When the etch step (*O)2GeF2 + HF(g) + H2O(g) → (*O)GeF3 + *OH + H2O(g) (HF breaking the Ge-O back bond, with H2O as the proton's relay; once the site has reacted with 1 HF; Ge in place of the reacting Si atom) on α-cristobalite SiO2(101) slab terminated by 4.9 single Si–OH groups per nm² of surface (in-plane cell area of 1.63 nm²) is calculated with HSE06-D3(BJ)//r²SCAN+rVV10 (remark: not checked against measurements; other bonds change too), the ΔE_rxn (separated reactants → separated products, best site found) is -0.21 eV.
We ran rev-vdW-DF2 on the band of the symmetric Hf-O stretch of OH bonded to two Hf (mixed with the Hf-O stretch of OH bonded to Hf; one mode per cell) on amorphous HfO2 with 6.7 OH per nm² (1.2 nm² cell) (remark: not checked against measurements; one small patch, and a learned potential made the glass; less sure, as it couples to atoms that were held) and found that its IR intensity per cell from the dynamic dipole normal to the surface is 26 km/mol.